Crystal  System  Method  Remark  (+1/0) charge transition level above the VBM of Si₀.₅Ge₀.₅ [eV]  (0/-1) charge transition level above the VBM of Si₀.₅Ge₀.₅ [eV]
interstitial H near the Si₀.₅Ge₀.₅/Si(001) interface, with the Si₀.₅Ge₀.₅ pseudomorphic  depth 1.4 Å in Si (interface 1), bonded to 2 Si in charge state +1 and to 1 Si in charge state -1  HISS  one site in one model; a metastable level in HSE06; the same calculation in HSE06 missed its lab check  0.68  0.21